First-principles data

As_Si at the CoSi₂(111)/Ru(0001) coincidence interface (Si-terminated CoSi₂), solute coverage 1 atom per 0.86 nm², 7:13 coincidence cell, 5.2° rotation, Ru strained 2% and 2%
functional: DFT-r2SCAN
remark: not checked against measurements; an idealized interface, with no sites tried inside the Ru; the conductor would break within itself first
free surface segregation energy, bulk CoSi₂ substitutional site → CoSi₂ fracture surface (negative when surface-bound): -1.47 eV

interstitial Li in amorphous Si₂N₂O, defect charge 0, energetically preferred site of each cell, arithmetic mean over cells
functional: PBEsol on r2SCAN geometries
remark: not checked against measurements; a learned potential made the glass; an electronic state is unsure; the guest binds to a flaw of the glass in some cells; charge or spin leaves the guest in some cells
dissolution energy relative to bulk Li: -0.96 eV
E_sol vs. isolated Li atom: -2.64 eV